DFT results

crystal, space group, system, functional, nearest-neighbor distance of Pt on the site nearest the fault plane [Å], Pt nearest-neighbour distance far from the fault plane [Å], relaxation volume at a bulk-like site far from the fault plane [Å^3]
hexagonal Zr, P63/mmc, substitutional Pt solute on the Zr site at the (0001) deformation fault (I2), r2SCAN, 2.967, 3.058, -13.5